Calculated properties

According to r2SCAN, an O atom (bonded to 1 Ga and 2 Zn; 3.09 Å from the defect) at interstitial H (charge -1; as H on metal; nearest metals Ga at 1.6 Å, Ga at 2.2 Å, Ga at 3.0 Å, Zn at 3.1 Å and Zn at 3.3 Å) in amorphous GaZnO_x (Ga/Zn = 1/1) (remark: not checked against measurements; a learned potential made the glass; usually not the lowest form at this charge; without the cell's charged background, about 0.2 eV higher per unit of positive charge; with the core hole its sign may differ) has an initial-state O 1s binding-energy shift (relative to its element's mean in the defect-free film) of -0.58 eV and an initial-state O 1s binding-energy shift (relative to the same atom without the defect) of 0.20 eV. At the r2SCAN level, an O atom (bonded to 1 In and 3 Zn; 3.76 Å from the defect) at an O vacancy holding two H (charge +2; as one H on metal and a hydroxyl; the missing O was bonded to 1 Ga and 2 Zn; nearest metals Ga at 1.8 Å, Zn at 1.9 Å, Zn at 2.9 Å, Ga at 3.3 Å and Zn at 3.4 Å) in a-In–Ga–Zn–O with cation ratio In:Ga:Zn = 1:1:4 (remark: not checked against measurements; a learned potential made the glass; without the cell's charged background, about 0.2 eV higher per unit of positive charge; with the core hole its sign may differ) shows an initial-state O 1s binding-energy shift (relative to its element's mean in the defect-free film) of 0.40 eV and an initial-state O 1s binding-energy shift (relative to the same atom without the defect) of 0.00 eV. According to r2SCAN, an O atom (bonded to 2 In, 1 Ga and 1 Zn; to 1 In, 1 Ga and 1 Zn without the defect; 2.32 Å from the defect) at an O vacancy holding two H (charge 0; as two H on metals; the missing O was bonded to 1 In, 2 Ga and 1 Zn; nearest metals Zn at 1.9 Å, Ga at 2.0 Å, In at 2.2 Å, Ga at 3.0 Å and Ga at 3.2 Å) in a-In–Ga–Zn–O with cation ratio In:Ga:Zn = 1:2:1 (remark: not checked against measurements; a learned potential made the glass; includes a lasting rearrangement of the glass; with the core hole its sign may differ) has an initial-state O 1s binding-energy shift (relative to its element's mean in the defect-free film) of -0.27 eV and an initial-state O 1s binding-energy shift (relative to the same atom without the defect) of 0.29 eV. According to r2SCAN, an O atom (bonded to 3 In and 1 Zn; 3.59 Å from the defect) at interstitial H (charge -1; as H on metal; nearest metals Ga at 1.6 Å, Ga at 2.0 Å, Zn at 2.6 Å, Zn at 3.1 Å and In at 3.3 Å) in a-In–Ga–Zn–O with cation ratio In:Ga:Zn = 2:1:3 (remark: not checked against measurements; a learned potential made the glass; usually not the lowest form at this charge; without the cell's charged background, about 0.2 eV higher per unit of positive charge; with the core hole its sign may differ) has an initial-state O 1s binding-energy shift (relative to its element's mean in the defect-free film) of -0.22 eV and an initial-state O 1s binding-energy shift (relative to the same atom without the defect) of -0.04 eV. According to r2SCAN, an O atom (bonded to 1 In and 3 Zn; 2.67 Å from the defect) at an O vacancy holding two H (charge 0; as two H on metals; the missing O was bonded to 1 In, 1 Ga and 2 Zn; nearest metals Ga at 1.8 Å, Zn at 2.0 Å, In at 2.2 Å, Zn at 2.3 Å and In at 3.6 Å) in a-InGaZnO4 (cooling rate 270 K/ps) (remark: not checked against measurements; a learned potential made the glass; with the core hole its sign may differ) has an initial-state O 1s binding-energy shift (relative to its element's mean in the defect-free film) of 0.22 eV and an initial-state O 1s binding-energy shift (relative to the same atom without the defect) of 0.27 eV. According to r2SCAN, an O atom (bonded to 1 In and 3 Zn; 3.73 Å from the defect) at an O vacancy holding one H (charge +1; as H on metal; the missing O was bonded to 1 In, 1 Ga and 2 Zn; nearest metals Ga at 1.9 Å, Zn at 2.0 Å, Zn at 2.4 Å, In at 2.8 Å and Zn at 3.6 Å) in a-In–Ga–Zn–O with cation ratio In:Ga:Zn = 1:3:6 (remark: not checked against measurements; a learned potential made the glass; without the cell's charged background, about 0.2 eV higher per unit of positive charge; with the core hole its sign may differ) has an initial-state O 1s binding-energy shift (relative to its element's mean in the defect-free film) of -0.25 eV and an initial-state O 1s binding-energy shift (relative to the same atom without the defect) of 0.06 eV. According to r2SCAN, an O atom (bonded to 1 In and 2 Ga; 3.60 Å from the defect) at interstitial H (charge -1; as a hydroxyl; nearest metals In at 2.7 Å, In at 2.7 Å, In at 3.0 Å, In at 3.3 Å and In at 3.5 Å) in a-In–Ga–Zn–O with cation ratio In:Ga:Zn = 3:1:1 (remark: not checked against measurements; a learned potential made the glass; it may ionize in a larger cell; metals trap two of the electrons, and in HSE06 such forms are almost never as stable as charge +1; without the cell's charged background, about 0.2 eV higher per unit of positive charge; with the core hole its sign may differ) has an initial-state O 1s binding-energy shift (relative to its element's mean in the defect-free film) of 0.07 eV and an initial-state O 1s binding-energy shift (relative to the same atom without the defect) of 0.02 eV. According to r2SCAN, an O atom (bonded to 4 Ga; 3.10 Å from the defect) at interstitial H (charge +1; as a hydroxyl; nearest metals Ga at 2.5 Å, Ga at 2.5 Å, Ga at 2.7 Å, Ga at 3.3 Å and Ga at 3.5 Å) in amorphous InGaO_x (In/Ga = 1/2) (remark: not checked against measurements; a learned potential made the glass; without the cell's charged background, about 0.2 eV higher per unit of positive charge; with the core hole its sign may differ) has an initial-state O 1s binding-energy shift (relative to its element's mean in the defect-free film) of 0.12 eV and an initial-state O 1s binding-energy shift (relative to the same atom without the defect) of 0.17 eV. At the r2SCAN level, an O atom (bonded to 3 In and 1 Zn; 3.72 Å from the defect) at interstitial H (charge +1; as a hydroxyl; nearest metals Zn at 2.5 Å, In at 2.6 Å, In at 2.6 Å, Zn at 2.6 Å and Zn at 2.9 Å) in amorphous InZnO_x (In/Zn = 1/1) (remark: not checked against measurements; a learned potential made the glass; includes a lasting rearrangement of the glass; without the cell's charged background, about 0.2 eV higher per unit of positive charge; with the core hole its sign may differ) shows an initial-state O 1s binding-energy shift (relative to its element's mean in the defect-free film) of 0.20 eV and an initial-state O 1s binding-energy shift (relative to the same atom without the defect) of 0.05 eV. According to r2SCAN, an O atom (bonded to 3 Ga; 3.85 Å from the defect) at interstitial H (charge +1; as a hydroxyl; nearest metals Zn at 2.4 Å, Ga at 2.6 Å, Ga at 2.6 Å, Zn at 2.8 Å and Zn at 2.8 Å) in amorphous GaZnO_x (Ga/Zn = 5/1) (remark: not checked against measurements; a learned potential made the glass; without the cell's charged background, about 0.2 eV higher per unit of positive charge; with the core hole its sign may differ) has an initial-state O 1s binding-energy shift (relative to its element's mean in the defect-free film) of -0.28 eV and an initial-state O 1s binding-energy shift (relative to the same atom without the defect) of 0.02 eV. At the r2SCAN level, an O atom (bonded to 1 In and 2 Ga; 3.66 Å from the defect) at interstitial H (charge -1; as a hydroxyl; nearest metals Ga at 2.4 Å, In at 2.6 Å, Zn at 2.9 Å, Ga at 3.1 Å and Ga at 3.3 Å) in a-In–Ga–Zn–O with cation ratio In:Ga:Zn = 1:1:2 (remark: not checked against measurements; a learned potential made the glass; metals trap two of the electrons, and in HSE06 such forms are almost never as stable as charge +1; includes a lasting rearrangement of the glass; without the cell's charged background, about 0.2 eV higher per unit of positive charge; with the core hole its sign may differ) shows an initial-state O 1s binding-energy shift (relative to its element's mean in the defect-free film) of 0.53 eV and an initial-state O 1s binding-energy shift (relative to the same atom without the defect) of -0.25 eV. According to r2SCAN, an O atom (bonded to 1 Ga and 3 Zn; 3.25 Å from the defect) at an O vacancy (charge 0; the missing O was bonded to 2 Ga and 1 Zn; nearest metals Ga at 1.6 Å, Ga at 1.6 Å, Zn at 2.9 Å, Zn at 3.4 Å and Zn at 3.4 Å) in amorphous GaZnO_x (Ga/Zn = 1/2) (remark: not checked against measurements; a learned potential made the glass; includes a lasting rearrangement of the glass; with the core hole its sign may differ) has an initial-state O 1s binding-energy shift (relative to its element's mean in the defect-free film) of 0.08 eV and an initial-state O 1s binding-energy shift (relative to the same atom without the defect) of -0.47 eV. According to r2SCAN, an O atom (bonded to 2 In and 1 Zn; 1.67 Å from the defect) at interstitial H (charge +1; as a hydroxyl; nearest metals Zn at 2.3 Å, Zn at 2.3 Å, In at 2.6 Å, In at 2.9 Å and In at 3.0 Å) in amorphous In-Ga-Zn oxide (In:Ga:Zn = 3:1:2) (remark: not checked against measurements; a learned potential made the glass; without the cell's charged background, about 0.2 eV higher per unit of positive charge; with the core hole its sign may differ) has an initial-state O 1s binding-energy shift (relative to its element's mean in the defect-free film) of 0.31 eV and an initial-state O 1s binding-energy shift (relative to the same atom without the defect) of 0.49 eV. At the r2SCAN level, an O atom (bonded to 4 In; 3.04 Å from the defect) at an O vacancy holding one H (charge +1; as H on metal; the missing O was bonded to 3 In; nearest metals In at 2.1 Å, In at 2.3 Å, In at 2.5 Å, In at 3.1 Å and In at 3.2 Å) in amorphous InZnO_x (In/Zn = 5/1) (remark: not checked against measurements; a learned potential made the glass; without the cell's charged background, about 0.2 eV higher per unit of positive charge; with the core hole its sign may differ) shows an initial-state O 1s binding-energy shift (relative to its element's mean in the defect-free film) of 0.42 eV and an initial-state O 1s binding-energy shift (relative to the same atom without the defect) of 0.02 eV. According to r2SCAN, an O atom (bonded to 3 Ga; 3.77 Å from the defect) at interstitial H (charge +1; as a hydroxyl; nearest metals Ga at 2.4 Å, Ga at 2.6 Å, Ga at 2.6 Å, Ga at 3.1 Å and Ga at 3.4 Å) in am-Ga2O3 (remark: not checked against measurements; a learned potential made the glass; includes a lasting rearrangement of the glass; without the cell's charged background, about 0.2 eV higher per unit of positive charge; with the core hole its sign may differ) has an initial-state O 1s binding-energy shift (relative to its element's mean in the defect-free film) of 0.66 eV and an initial-state O 1s binding-energy shift (relative to the same atom without the defect) of 0.19 eV. According to r2SCAN, an O atom (bonded to 1 In, 1 Ga and 1 Zn; 3.58 Å from the defect) at an O vacancy holding two H (charge +2; as one H on metal and a hydroxyl; the missing O was bonded to 2 In and 2 Zn; nearest metals In at 2.2 Å, In at 2.6 Å, Zn at 2.7 Å, Zn at 3.0 Å and In at 3.8 Å) in a-In–Ga–Zn–O with cation ratio In:Ga:Zn = 2:1:2 (remark: not checked against measurements; a learned potential made the glass; the structure isn't a minimum in HSE06; without the cell's charged background, about 0.2 eV higher per unit of positive charge; with the core hole its sign may differ) has an initial-state O 1s binding-energy shift (relative to its element's mean in the defect-free film) of -0.29 eV and an initial-state O 1s binding-energy shift (relative to the same atom without the defect) of 0.00 eV. According to r2SCAN, an O atom (bonded to 4 In; 3.19 Å from the defect) at interstitial H (charge +1; as a hydroxyl; nearest metals Zn at 2.4 Å, Zn at 2.6 Å, Zn at 2.6 Å, In at 2.7 Å and Zn at 2.8 Å) in amorphous InZnO_x (In/Zn = 1/2) (remark: not checked against measurements; a learned potential made the glass; without the cell's charged background, about 0.2 eV higher per unit of positive charge; with the core hole its sign may differ) has an initial-state O 1s binding-energy shift (relative to its element's mean in the defect-free film) of 0.42 eV and an initial-state O 1s binding-energy shift (relative to the same atom without the defect) of -0.01 eV. At the r2SCAN level, an O atom (bonded to 1 Ga and 2 Zn; to 1 Ga and 3 Zn without the defect; 3.91 Å from the defect) at an O vacancy (charge +2; the missing O was bonded to 4 Zn; nearest metals Zn at 2.3 Å, Zn at 2.7 Å, Zn at 2.8 Å, Zn at 3.4 Å and Zn at 3.7 Å) in amorphous Ga-Zn oxide (Ga:Zn = 1:5) (remark: not checked against measurements; a learned potential made the glass; without the cell's charged background, about 0.2 eV higher per unit of positive charge; with the core hole its sign may differ) shows an initial-state O 1s binding-energy shift (relative to its element's mean in the defect-free film) of -0.53 eV and an initial-state O 1s binding-energy shift (relative to the same atom without the defect) of -0.91 eV. At the r2SCAN level, an O atom (bonded to 4 In; 3.45 Å from the defect) at interstitial H (charge -1; as H on metal; nearest metals In at 1.9 Å, In at 2.2 Å, In at 2.5 Å, In at 3.4 Å and In at 3.6 Å) in amorphous In-Ga-Zn oxide (In:Ga:Zn = 10:1:1) (remark: not checked against measurements; a learned potential made the glass; usually not the lowest form at this charge; includes a lasting rearrangement of the glass; without the cell's charged background, about 0.2 eV higher per unit of positive charge; with the core hole its sign may differ) shows an initial-state O 1s binding-energy shift (relative to its element's mean in the defect-free film) of 0.25 eV and an initial-state O 1s binding-energy shift (relative to the same atom without the defect) of 0.12 eV. According to r2SCAN, an O atom (bonded to 3 In and 1 Zn; 2.98 Å from the defect) at an O vacancy (charge +2; the missing O was bonded to 2 In, 1 Ga and 1 Zn; nearest metals Ga at 2.3 Å, In at 2.3 Å, In at 2.5 Å, Zn at 2.7 Å and In at 3.6 Å) in a-In–Ga–Zn–O with cation ratio In:Ga:Zn = 4:1:1 (remark: not checked against measurements; a learned potential made the glass; includes a lasting rearrangement of the glass; without the cell's charged background, about 0.2 eV higher per unit of positive charge; with the core hole its sign may differ) has an initial-state O 1s binding-energy shift (relative to its element's mean in the defect-free film) of -0.06 eV and an initial-state O 1s binding-energy shift (relative to the same atom without the defect) of -0.22 eV. At the r2SCAN level, an O atom (bonded to 2 In, 1 Ga and 1 Zn; 3.38 Å from the defect) at an O vacancy (charge +2; the missing O was bonded to 2 In, 1 Ga and 1 Zn; nearest metals Zn at 2.2 Å, Ga at 2.4 Å, In at 2.4 Å, In at 2.6 Å and Zn at 3.5 Å) in a-In–Ga–Zn–O with cation ratio In:Ga:Zn = 2:1:1 (remark: not checked against measurements; a learned potential made the glass; without the cell's charged background, about 0.2 eV higher per unit of positive charge; with the core hole its sign may differ) shows an initial-state O 1s binding-energy shift (relative to its element's mean in the defect-free film) of 0.21 eV and an initial-state O 1s binding-energy shift (relative to the same atom without the defect) of 0.34 eV. At the r2SCAN level, an O atom (bonded to 2 In and 1 Zn; 2.60 Å from the defect) at an O vacancy (charge +2; the missing O was bonded to 4 In; nearest metals In at 2.2 Å, In at 2.4 Å, In at 2.4 Å, In at 2.4 Å and Zn at 3.6 Å) in a-In–Ga–Zn–O with cation ratio In:Ga:Zn = 5:1:3 (remark: not checked against measurements; a learned potential made the glass; without the cell's charged background, about 0.2 eV higher per unit of positive charge; with the core hole its sign may differ) shows an initial-state O 1s binding-energy shift (relative to its element's mean in the defect-free film) of -0.51 eV and an initial-state O 1s binding-energy shift (relative to the same atom without the defect) of 0.34 eV. At the r2SCAN level, an O atom (bonded to 2 Ga and 1 Zn; 3.58 Å from the defect) at an O vacancy holding one H (charge -1; as H on metal; the missing O was bonded to 2 In and 1 Ga; nearest metals In at 1.4 Å, In at 1.8 Å, Ga at 2.3 Å, Zn at 3.4 Å and Zn at 3.4 Å) in a-In–Ga–Zn–O with cation ratio In:Ga:Zn = 1:3:2 (remark: not checked against measurements; a learned potential made the glass; metals trap two of the electrons, and in HSE06 such forms are almost never as stable as charge +1; without the cell's charged background, about 0.2 eV higher per unit of positive charge; with the core hole its sign may differ) shows an initial-state O 1s binding-energy shift (relative to its element's mean in the defect-free film) of 0.08 eV and an initial-state O 1s binding-energy shift (relative to the same atom without the defect) of 0.03 eV. At the r2SCAN level, an O atom (bonded to 3 In and 1 Ga; 3.06 Å from the defect) at an O vacancy holding two H (charge +2; as one H on metal and a hydroxyl; the missing O was bonded to 1 In and 2 Ga; nearest metals Ga at 1.6 Å, In at 2.1 Å, Ga at 2.7 Å, Ga at 3.0 Å and In at 3.2 Å) in amorphous In-Ga oxide (In:Ga = 1:1) (remark: not checked against measurements; a learned potential made the glass; without the cell's charged background, about 0.2 eV higher per unit of positive charge; with the core hole its sign may differ) shows an initial-state O 1s binding-energy shift (relative to its element's mean in the defect-free film) of -0.27 eV and an initial-state O 1s binding-energy shift (relative to the same atom without the defect) of 0.40 eV. At the r2SCAN level, an O atom (bonded to 2 In and 2 Zn; 3.57 Å from the defect) at interstitial H (charge +1; as a hydroxyl; nearest metals In at 2.5 Å, In at 2.7 Å, In at 2.7 Å, Zn at 2.8 Å and Zn at 3.0 Å) in a-In–Ga–Zn–O with cation ratio In:Ga:Zn = 5:1:6 (remark: not checked against measurements; a learned potential made the glass; without the cell's charged background, about 0.2 eV higher per unit of positive charge; with the core hole its sign may differ) shows an initial-state O 1s binding-energy shift (relative to its element's mean in the defect-free film) of -0.23 eV and an initial-state O 1s binding-energy shift (relative to the same atom without the defect) of 0.02 eV. According to r2SCAN, an O atom (bonded to 2 In and 1 Ga; 3.85 Å from the defect) at interstitial H (charge +1; as a hydroxyl; nearest metals Ga at 2.3 Å, Ga at 2.5 Å, Zn at 2.6 Å, In at 2.7 Å and Zn at 3.2 Å) in a-In–Ga–Zn–O with cation ratio In:Ga:Zn = 2:2:1 (remark: not checked against measurements; a learned potential made the glass; without the cell's charged background, about 0.2 eV higher per unit of positive charge; with the core hole its sign may differ) has an initial-state O 1s binding-energy shift (relative to its element's mean in the defect-free film) of -0.29 eV and an initial-state O 1s binding-energy shift (relative to the same atom without the defect) of 0.00 eV. According to r2SCAN, an O atom (bonded to 2 Ga and 2 Zn; to 1 In, 2 Ga and 1 Zn without the defect; 3.34 Å from the defect) at an O vacancy holding one H (charge -1; as H on metal; the missing O was bonded to 1 In, 1 Ga and 1 Zn; nearest metals Zn at 1.8 Å, In at 1.8 Å, In at 2.8 Å, In at 2.9 Å and Ga at 3.1 Å) in amorphous In-Ga-Zn oxide (In:Ga:Zn = 4:2:3) (remark: not checked against measurements; a learned potential made the glass; metals trap two of the electrons, and in HSE06 such forms are almost never as stable as charge +1; without the cell's charged background, about 0.2 eV higher per unit of positive charge; with the core hole its sign may differ) has an initial-state O 1s binding-energy shift (relative to its element's mean in the defect-free film) of -0.47 eV and an initial-state O 1s binding-energy shift (relative to the same atom without the defect) of -0.55 eV. According to r2SCAN, an O atom (bonded to 3 Ga; 2.78 Å from the defect) at interstitial H (charge +1; as a hydroxyl; nearest metals Ga at 2.4 Å, Zn at 2.8 Å, In at 2.8 Å, In at 3.4 Å and In at 3.5 Å) in a-In–Ga–Zn–O with cation ratio In:Ga:Zn = 2:3:1 (remark: not checked against measurements; a learned potential made the glass; without the cell's charged background, about 0.2 eV higher per unit of positive charge; with the core hole its sign may differ) has an initial-state O 1s binding-energy shift (relative to its element's mean in the defect-free film) of 0.01 eV and an initial-state O 1s binding-energy shift (relative to the same atom without the defect) of 0.29 eV. At the r2SCAN level, an O atom (bonded to 5 In; to 4 In without the defect; 2.76 Å from the defect) at an O vacancy holding one H (charge +1; as H on metal; the missing O was bonded to 3 In; nearest metals In at 1.9 Å, In at 2.3 Å, In at 2.4 Å, In at 3.4 Å and In at 4.0 Å) in am-In2O3 (remark: not checked against measurements; a learned potential made the glass; without the cell's charged background, about 0.2 eV higher per unit of positive charge; with the core hole its sign may differ) shows an initial-state O 1s binding-energy shift (relative to its element's mean in the defect-free film) of 0.16 eV and an initial-state O 1s binding-energy shift (relative to the same atom without the defect) of 0.06 eV.